Calculated properties

* Br1 Cl1 N2 Zr2 (Pmm2): PET-OMat-S+D3(BJ) (machine-learned potential) lowest optical-branch frequency at the BZ center (negative for an imaginary mode) 57.91 1/cm
* Ca1 Cl2 Na4 Te2 (I4/mmm): HSE06@PBE calculated Eg^dir 2.115 eV